DFT results

Crystal, System, Theory, Remark, "Solute binding energy at the most stable site relative to a substitutional site in bulk Cu, negative if bound [eV]"
Ru segregant at the Σ11 (332)[1-10] STGB in fcc Cu, areal solute density 1/1.20 nm⁻², DFT-PBEsol, the same calculation in r2SCAN missed its lab check, -0.06